Relaxed structures from a DFT study of Ni on Si's site at the C core of the Lomer edge dislocation in SiC (F-43m)

They can include metastable forms and reference structures, such as a clean host or a free molecule. Learned potentials proposed many of the starting structures, and made any amorphous part.

The defect in the dipole's cell (C280NiSi279), relaxed in r2SCAN:
560
Lattice="15.3561 -15.482 -1.5404 15.3562 15.482 1.5401 0 0 12.3218" pbc="T T T"
Si 15.289 -13.817 0
C 16.954 -12.724 0
C 13.896 -12.638 0
Si 15.747 -9.392 0
Si 18.825 -9.444 0
Si 12.745 -9.306 0
Si 9.735 -9.191 0
C 20.43 -8.357 0
C 14.282 -8.253 0
C 17.314 -8.303 0
C 8.191 -8.185 0
C 11.277 -8.195 0
Si 6.648 -5.157 0
Si 9.726 -5.157 0
Si 12.735 -5.067 0
Si 15.731 -4.986 0
Si 18.818 -4.953 -0.001
Si 21.962 -4.889 -0.001
Si 25.119 -4.889 -0.001
C 8.186 -4.172 0
C 5.176 -4.056 0
C 11.196 -4.054 0
C 14.165 -3.902 0
C 17.215 -3.86 0
C 20.336 -3.799 -0.001
C 26.747 -3.803 -0.002
C 23.538 -3.705 -0.002
Si 7.034 -1.036 0
Si 9.335 -1.035 0
Si 4.168 -0.676 0
Si 12.198 -0.675 0
Si 1.11 -0.581 0.001
Si 15.251 -0.582 0
Si 18.351 -0.518 0.001
Si 28.705 -0.51 0.006
Si 21.519 -0.387 0
Si 25.497 -0.395 0.017
C 15.047 -14.905 1.539
Si 14.067 -11.551 1.544
Si 17.117 -11.631 1.54
C 18.756 -10.562 1.54
C 15.663 -10.485 1.54
Si 8.189 -7.176 1.542
Si 11.275 -7.178 1.543
Si 14.289 -7.189 1.542
Si 17.324 -7.192 1.54
Si 20.433 -7.209 1.54
Si 23.543 -7.214 1.54
C 6.641 -6.171 1.541
C 9.735 -6.17 1.541
C 12.78 -6.111 1.541
C 15.79 -6.077 1.541
C 18.866 -6.078 1.54
C 21.986 -6.043 1.54
Si 8.185 -3.17 1.54
Si 5.247 -3.013 1.54
Si 11.123 -3.012 1.54
Si 14.04 -2.819 1.54
Si 17.094 -2.76 1.54
Si 20.249 -2.679 1.54
Si 26.827 -2.685 1.54
Si 23.535 -2.557 1.54
C 6.768 -2.045 1.54
C 9.601 -2.044 1.54
C 3.923 -1.757 1.54
C 12.445 -1.755 1.54
C 15.464 -1.669 1.54
C 18.557 -1.616 1.54
C 28.513 -1.615 1.54
C 21.76 -1.497 1.54
C 25.303 -1.522 1.54
Si 6.226 1.435 1.54
Si 10.144 1.436 1.54
Si 3.034 1.598 1.54
Si 13.336 1.598 1.54
Si 16.436 1.661 1.54
Si 19.478 1.751 1.54
Si 27.592 1.788 1.54
Ni 25.002 1.979 1.542
Si 22.359 2.059 1.54
C 8.186 2.409 1.54
C 4.771 2.655 1.54
C 11.601 2.655 1.54
C 14.776 2.755 1.54
C 17.845 2.823 1.54
C 20.772 3.027 1.54
C 26.426 3.191 1.54
C 23.661 3.301 1.54
Si 6.62 5.941 1.54
Si 9.754 5.941 1.54
Si 12.908 6.035 1.54
Si 15.993 6.081 1.54
Si 19.006 6.158 1.54
Si 22.018 6.272 1.54
C 8.187 7.105 1.54
C 11.302 7.124 1.54
C 14.424 7.172 1.54
C 17.464 7.213 1.54
C 20.472 7.27 1.54
Si 18.997 10.41 1.54
Si 12.911 10.526 1.54
Si 15.999 10.492 1.54
C 14.513 11.62 1.541
C 17.565 11.575 1.54
C 12.695 -10.341 1.556
Si 15.302 -13.819 3.079
C 13.906 -12.65 3.078
C 16.96 -12.725 3.08
Si 15.746 -9.393 3.082
Si 18.825 -9.444 3.08
Si 12.745 -9.301 3.09
Si 9.733 -9.187 3.09
C 20.43 -8.357 3.081
C 14.283 -8.251 3.087
C 17.313 -8.303 3.081
C 8.188 -8.185 3.085
C 11.275 -8.192 3.088
Si 6.647 -5.157 3.081
Si 9.725 -5.155 3.081
Si 12.735 -5.066 3.082
Si 15.731 -4.986 3.081
Si 18.818 -4.953 3.081
Si 21.962 -4.889 3.082
Si 25.119 -4.889 3.081
C 8.185 -4.172 3.081
C 5.176 -4.055 3.081
C 11.196 -4.053 3.081
C 14.165 -3.902 3.081
C 17.215 -3.86 3.081
C 20.336 -3.799 3.082
C 26.747 -3.803 3.082
C 23.538 -3.705 3.082
Si 7.033 -1.036 3.08
Si 9.335 -1.035 3.08
Si 4.168 -0.676 3.08
Si 12.198 -0.674 3.08
Si 1.11 -0.581 3.08
Si 15.251 -0.581 3.08
Si 18.351 -0.518 3.079
Si 28.705 -0.511 3.075
Si 21.519 -0.387 3.081
Si 25.496 -0.396 3.064
C 5.889 0.378 3.08
C 10.479 0.379 3.08
C 2.787 0.515 3.08
C 13.579 0.516 3.08
C 16.667 0.575 3.081
C 19.761 0.663 3.081
C 27.284 0.677 3.074
C 22.717 1.017 3.093
C 24.252 0.968 3.084
Si 8.187 3.575 3.08
Si 4.902 3.76 3.08
Si 11.472 3.759 3.08
Si 14.617 3.848 3.08
Si 17.673 3.913 3.079
Si 20.634 4.089 3.073
Si 26.491 4.147 3.084
Si 23.593 4.284 3.076
C 6.594 4.78 3.08
C 9.78 4.779 3.08
C 12.977 4.918 3.08
C 16.079 4.988 3.08
C 19.074 5.099 3.077
C 22.041 5.255 3.071
C 25.086 5.306 3.093
Si 11.298 8.272 3.081
Si 14.41 8.284 3.08
Si 17.449 8.283 3.08
Si 20.464 8.294 3.079
C 9.742 9.439 3.081
C 12.866 9.4 3.081
C 15.946 9.397 3.08
C 18.957 9.362 3.08
Si 14.627 12.723 3.081
Si 17.685 12.661 3.08
C 16.257 13.811 3.08
C 15.059 -14.906 4.62
Si 14.067 -11.562 4.62
Si 17.117 -11.632 4.62
C 18.755 -10.562 4.621
C 15.659 -10.488 4.62
C 12.674 -10.37 4.621
Si 8.186 -7.175 4.623
Si 11.273 -7.175 4.625
Si 14.289 -7.187 4.624
Si 17.323 -7.192 4.622
Si 20.432 -7.209 4.621
Si 23.542 -7.214 4.621
C 6.639 -6.171 4.622
C 9.733 -6.168 4.623
C 12.779 -6.109 4.623
C 15.789 -6.077 4.623
C 18.866 -6.078 4.622
C 21.986 -6.043 4.622
Si 8.185 -3.169 4.62
Si 5.247 -3.013 4.62
Si 11.123 -3.01 4.62
Si 14.041 -2.817 4.62
Si 17.096 -2.758 4.621
Si 20.252 -2.676 4.623
Si 26.829 -2.676 4.621
Si 23.538 -2.549 4.622
C 6.768 -2.045 4.62
C 9.601 -2.044 4.62
C 3.924 -1.757 4.621
C 12.445 -1.754 4.62
C 15.466 -1.668 4.62
C 18.559 -1.613 4.621
C 28.518 -1.61 4.617
C 21.765 -1.493 4.623
C 25.31 -1.498 4.625
Si 6.228 1.435 4.621
Si 10.142 1.436 4.621
Si 3.039 1.598 4.62
Si 13.331 1.598 4.621
Si 16.422 1.661 4.621
Si 19.442 1.753 4.62
Si 27.634 1.762 4.616
Si 22.254 2.087 4.616
Si 24.832 2.088 4.575
C 8.186 2.408 4.621
C 4.773 2.655 4.621
C 11.598 2.655 4.621
C 14.768 2.756 4.621
C 17.822 2.826 4.621
C 20.704 3.044 4.619
C 26.382 3.059 4.608
C 23.547 3.319 4.613
Si 6.62 5.941 4.621
Si 9.754 5.941 4.621
Si 12.908 6.035 4.621
Si 15.991 6.081 4.62
Si 19.004 6.157 4.618
Si 22.016 6.268 4.617
C 8.187 7.105 4.621
C 11.301 7.124 4.621
C 14.423 7.173 4.62
C 17.462 7.213 4.619
C 20.471 7.268 4.617
Si 18.996 10.41 4.62
Si 12.911 10.526 4.622
Si 15.998 10.491 4.62
C 14.513 11.62 4.62
C 17.565 11.575 4.62
C 24.353 1.059 6.148
Si 15.307 -13.82 6.161
C 13.911 -12.652 6.161
C 16.962 -12.725 6.161
Si 15.743 -9.396 6.161
Si 18.823 -9.445 6.161
Si 12.734 -9.315 6.161
Si 9.728 -9.203 6.161
C 20.429 -8.357 6.161
C 14.274 -8.26 6.161
C 17.31 -8.305 6.161
C 8.187 -8.191 6.161
C 11.269 -8.201 6.161
Si 6.646 -5.156 6.161
Si 9.724 -5.153 6.161
Si 12.735 -5.062 6.161
Si 15.733 -4.983 6.161
Si 18.819 -4.951 6.162
Si 21.964 -4.887 6.162
Si 25.12 -4.887 6.162
C 8.184 -4.17 6.161
C 5.175 -4.055 6.161
C 11.196 -4.051 6.161
C 14.166 -3.9 6.161
C 17.217 -3.858 6.161
C 20.338 -3.797 6.163
C 26.747 -3.798 6.162
C 23.541 -3.701 6.162
Si 7.035 -1.036 6.161
Si 9.335 -1.035 6.161
Si 4.171 -0.676 6.161
Si 12.198 -0.674 6.161
Si 1.118 -0.583 6.161
Si 15.252 -0.582 6.161
Si 18.357 -0.518 6.161
Si 28.725 -0.515 6.159
Si 21.55 -0.371 6.158
Si 25.534 -0.372 6.155
C 5.892 0.378 6.161
C 10.479 0.379 6.161
C 2.792 0.515 6.161
C 13.579 0.516 6.161
C 16.668 0.575 6.161
C 19.765 0.669 6.161
C 27.317 0.673 6.158
C 22.734 1.06 6.157
Si 8.186 3.574 6.161
Si 4.902 3.76 6.161
Si 11.47 3.759 6.161
Si 14.612 3.848 6.161
Si 17.663 3.915 6.161
Si 20.613 4.097 6.16
Si 26.475 4.103 6.157
Si 23.55 4.282 6.158
C 6.594 4.78 6.161
C 9.779 4.779 6.161
C 12.974 4.918 6.161
C 16.072 4.989 6.161
C 19.059 5.105 6.161
C 22.02 5.264 6.159
C 25.073 5.273 6.161
Si 11.297 8.272 6.161
Si 14.409 8.284 6.161
Si 17.448 8.283 6.16
Si 20.463 8.292 6.159
C 9.742 9.439 6.162
C 12.866 9.401 6.162
C 15.945 9.397 6.16
C 18.956 9.361 6.16
Si 14.628 12.724 6.159
Si 17.686 12.661 6.16
C 16.26 13.812 6.16
C 15.059 -14.906 7.702
Si 14.067 -11.562 7.702
Si 17.117 -11.632 7.701
C 18.755 -10.562 7.701
C 15.659 -10.488 7.701
C 12.674 -10.37 7.7
Si 8.186 -7.175 7.699
Si 11.273 -7.175 7.697
Si 14.289 -7.187 7.698
Si 17.323 -7.193 7.701
Si 20.433 -7.209 7.701
Si 23.543 -7.214 7.701
C 6.639 -6.171 7.7
C 9.733 -6.168 7.699
C 12.779 -6.109 7.698
C 15.79 -6.076 7.699
C 18.866 -6.078 7.701
C 21.987 -6.042 7.701
Si 8.185 -3.169 7.701
Si 5.247 -3.013 7.701
Si 11.123 -3.011 7.701
Si 14.041 -2.817 7.701
Si 17.097 -2.758 7.701
Si 20.256 -2.67 7.701
Si 26.829 -2.671 7.701
Si 23.543 -2.544 7.701
C 6.768 -2.045 7.701
C 9.601 -2.044 7.701
C 3.925 -1.757 7.701
C 12.446 -1.754 7.701
C 15.466 -1.668 7.701
C 18.561 -1.613 7.701
C 28.523 -1.612 7.701
C 21.772 -1.483 7.701
C 25.312 -1.483 7.701
Si 6.229 1.435 7.701
Si 10.142 1.436 7.701
Si 3.041 1.598 7.701
Si 13.33 1.598 7.701
Si 16.421 1.661 7.701
Si 19.442 1.754 7.701
Si 27.644 1.758 7.701
Si 22.259 2.084 7.701
Si 24.836 2.087 7.701
C 8.186 2.408 7.701
C 4.774 2.655 7.701
C 11.598 2.654 7.701
C 14.767 2.756 7.701
C 17.82 2.827 7.701
C 20.705 3.044 7.701
C 26.385 3.051 7.701
C 23.547 3.319 7.701
Si 6.62 5.941 7.701
Si 9.753 5.941 7.701
Si 12.906 6.036 7.701
Si 15.988 6.082 7.701
Si 18.998 6.16 7.701
Si 22.007 6.271 7.701
C 8.187 7.105 7.701
C 11.3 7.124 7.702
C 14.421 7.173 7.702
C 17.458 7.215 7.701
C 20.465 7.271 7.701
Si 18.997 10.409 7.701
Si 12.911 10.528 7.702
Si 15.999 10.492 7.701
C 14.513 11.621 7.7
C 17.565 11.574 7.701
Si 15.302 -13.819 9.242
C 13.907 -12.65 9.243
C 16.96 -12.725 9.242
Si 15.746 -9.393 9.24
Si 18.825 -9.444 9.241
Si 12.745 -9.301 9.232
Si 9.733 -9.187 9.232
C 20.43 -8.357 9.241
C 14.283 -8.251 9.235
C 17.313 -8.304 9.241
C 8.188 -8.185 9.237
C 11.275 -8.192 9.234
Si 6.648 -5.157 9.241
Si 9.725 -5.155 9.241
Si 12.735 -5.065 9.24
Si 15.732 -4.985 9.24
Si 18.819 -4.952 9.24
Si 21.964 -4.887 9.24
Si 25.12 -4.887 9.241
C 8.186 -4.172 9.241
C 5.176 -4.055 9.242
C 11.196 -4.053 9.241
C 14.165 -3.902 9.241
C 17.216 -3.859 9.241
C 20.338 -3.797 9.239
C 26.747 -3.798 9.24
C 23.541 -3.701 9.24
Si 7.035 -1.036 9.242
Si 9.335 -1.035 9.242
Si 4.171 -0.676 9.242
Si 12.198 -0.675 9.242
Si 1.119 -0.582 9.242
Si 15.252 -0.582 9.242
Si 18.357 -0.518 9.242
Si 28.725 -0.515 9.243
Si 21.55 -0.371 9.244
Si 25.534 -0.372 9.247
C 5.892 0.378 9.242
C 10.479 0.378 9.242
C 2.792 0.515 9.242
C 13.579 0.516 9.242
C 16.668 0.575 9.242
C 19.765 0.669 9.242
C 27.317 0.674 9.244
C 22.734 1.06 9.246
Si 8.186 3.574 9.242
Si 4.902 3.76 9.242
Si 11.47 3.759 9.242
Si 14.612 3.848 9.242
Si 17.663 3.915 9.242
Si 20.614 4.097 9.242
Si 26.475 4.103 9.245
Si 23.55 4.283 9.245
C 6.593 4.779 9.242
C 9.779 4.779 9.242
C 12.975 4.918 9.242
C 16.072 4.989 9.242
C 19.059 5.105 9.242
C 22.02 5.264 9.243
C 25.073 5.273 9.241
Si 11.298 8.272 9.242
Si 14.409 8.285 9.242
Si 17.447 8.283 9.242
Si 20.463 8.292 9.243
C 9.743 9.439 9.242
C 12.866 9.401 9.242
C 15.945 9.398 9.242
C 18.956 9.361 9.243
Si 14.631 12.723 9.241
Si 17.687 12.66 9.241
C 16.262 13.811 9.241
C 24.353 1.059 9.254
C 15.047 -14.905 10.783
Si 14.067 -11.551 10.778
Si 17.117 -11.631 10.782
C 18.756 -10.562 10.782
C 15.663 -10.485 10.781
C 12.695 -10.341 10.766
Si 8.189 -7.176 10.78
Si 11.275 -7.178 10.779
Si 14.29 -7.189 10.78
Si 17.324 -7.192 10.781
Si 20.433 -7.209 10.781
Si 23.543 -7.214 10.781
C 6.641 -6.171 10.781
C 9.735 -6.17 10.781
C 12.78 -6.111 10.78
C 15.79 -6.077 10.781
C 18.866 -6.078 10.781
C 21.987 -6.043 10.781
Si 8.185 -3.17 10.782
Si 5.247 -3.013 10.782
Si 11.123 -3.012 10.782
Si 14.041 -2.818 10.782
Si 17.096 -2.759 10.781
Si 20.252 -2.676 10.779
Si 26.829 -2.676 10.781
Si 23.538 -2.549 10.781
C 6.768 -2.045 10.782
C 9.602 -2.044 10.782
C 3.924 -1.757 10.782
C 12.445 -1.755 10.782
C 15.465 -1.669 10.782
C 18.559 -1.614 10.782
C 28.518 -1.61 10.785
C 21.765 -1.493 10.779
C 25.31 -1.498 10.778
Si 6.228 1.435 10.782
Si 10.142 1.436 10.782
Si 3.039 1.598 10.782
Si 13.331 1.598 10.782
Si 16.422 1.661 10.782
Si 19.442 1.753 10.783
Si 27.634 1.762 10.786
Si 22.254 2.087 10.787
Si 24.832 2.088 10.828
C 8.186 2.408 10.782
C 4.773 2.655 10.782
C 11.598 2.654 10.782
C 14.768 2.756 10.782
C 17.822 2.826 10.782
C 20.704 3.044 10.784
C 26.382 3.06 10.794
C 23.547 3.319 10.79
Si 6.62 5.941 10.782
Si 9.754 5.941 10.782
Si 12.908 6.035 10.782
Si 15.991 6.081 10.783
Si 19.004 6.157 10.785
Si 22.016 6.268 10.786
C 8.187 7.105 10.782
C 11.302 7.123 10.782
C 14.423 7.172 10.782
C 17.462 7.213 10.783
C 20.471 7.268 10.785
Si 18.997 10.41 10.782
Si 12.911 10.528 10.781
Si 15.999 10.492 10.782
C 14.513 11.621 10.783
C 17.565 11.575 10.782
C 5.889 0.378 12.322
C 10.479 0.378 12.322
C 2.787 0.515 12.322
C 13.579 0.516 12.322
C 16.667 0.575 12.322
C 19.761 0.663 12.322
C 27.285 0.677 12.328
C 22.717 1.018 12.31
C 24.253 0.969 12.319
Si 8.187 3.575 12.322
Si 4.902 3.76 12.322
Si 11.472 3.759 12.322
Si 14.617 3.848 12.322
Si 17.674 3.913 12.323
Si 20.634 4.089 12.329
Si 26.491 4.147 12.318
Si 23.593 4.284 12.326
C 6.594 4.779 12.322
C 9.78 4.779 12.322
C 12.978 4.918 12.322
C 16.079 4.988 12.323
C 19.074 5.099 12.325
C 22.041 5.255 12.331
C 25.086 5.306 12.309
Si 11.298 8.272 12.322
Si 14.41 8.284 12.322
Si 17.449 8.283 12.323
Si 20.464 8.294 12.323
C 9.743 9.439 12.321
C 12.866 9.401 12.321
C 15.946 9.397 12.322
C 18.957 9.362 12.322
Si 14.629 12.725 12.324
Si 17.686 12.661 12.323
C 16.26 13.812 12.323
